Simulation summary

Q: What does r2SCAN give for BiNb<sub>2</sub>O<sub>6</sub>F (space group Imma, #74)?
A: The cell volume per atom is 14.3 A^3/atom.

Q: What does r2SCAN give for MnCo<sub>2</sub>Al<sub>4</sub> (space group R-3m, #166)?
A: The ΔE<sub>f</sub> is -0.41 eV per atom.